Compound	Symmetry	Case	Theory	Remark	Result
YScIn2N4	P4/mmm	+2.4% biaxial strain in the (001) plane	rSCAN	doubtful: the gap is so narrow that the bands may be crossed or inverted	calculated minimum direct band gap 0.206 eV
BaNiF6	R-3m	uniaxial [1-100] strain of +2%	WC	-	mean atomic volume 14 Å3/atom
Rh4NiPtAl6	I4/mmm	-	r2SCAN	-	cell length a 4.217 Å; c-axis length 17.82 Å; density ρ 8.666 g/cm^3; ⟨dNN⟩ 2.573 Å
NaLiZrSe3	C2/m	-	LAK	doubtful: it includes the strain energy of another functional's geometry	mixing enthalpy with respect to C2/m Na2ZrSe3 and C2/m Li2ZrSe3 0.800 meV atom⁻¹
TaVSn2	Imm2	-	r²SCAN+D3(BJ)	-	mean atomic volume 21 Å3/atom
Ni6SnPb	Cmmm	-	PBEsol	-	heat of formation 0.0 eV/atom
tetragonal perovskite SrRuO3	I4/mcm	-	PBEsol	without LO-TO splitting	maximum zone-center phonon frequency (no LO-TO splitting) 670 cm^-1
Ta5VSe4	Cmmm	-	rVV10	-	heat of formation -0.4 eV/atom
LiScCu4	F-43m	-	r2SCAN	-	lowest zone-center optical phonon frequency (negative if imaginary) 116.2 cm^-1
Y2CoGe3	Cm	-	r2SCAN	-	mean distance between the Ge site and its first-shell neighbors 2.331 Å
TiIr2Cu	I4/mmm	-	HSE06	-	calculated E_gap 0.0 eV
BaMg2O3	Immm	-	PBEsol	-	mean atomic volume 13 Å3/atom